First-principles data

| crystal | space group | case | theory | remark | E_surf [J/m^2] |
|---|---|---|---|---|---|
| Co3Be2Al | P-3m1 | (11-20) surface, no spin | r2SCAN | - | 2.83 |
| (211) pyrochlore lanthanum dititanate surface | No. 227 | - | r2SCAN | - | 1.41 |
| (011) RbTaWO6 surface | No. 62 | - | r2SCAN | - | 0.44 |
| (311) ZrZn5 surface | No. 216 | - | r2SCAN | - | 0.82 |
| (205) TiTa6CrP8 surface | No. 35 | treated as non-magnetic | PBEsol | - | 2.51 |
| (010) Li6BiTaO8 surface | No. 3 | - | r2SCAN | - | 0.88 |
| (010) RhSnCl5 surface | No. 19 | - | r2SCAN | - | 0.02 |
| CdPd7BrF15 | P1 | (011) surface | r2SCAN | may be polar | 0.61 |